Compound	Symmetry	Functional	G-modulus [GPa]	Young's modulus (Y) [GPa]
TiZrSb	No. 139	DFT (r2SCAN)	52	135
Ga9Zn2Y3	No. 71	DFT (r2SCAN)	46.3	117
CoCu2O4	No. 12	DFT (r2SCAN)	54	146
Mg2PbF6	No. 123	DFT (r2SCAN)	30	80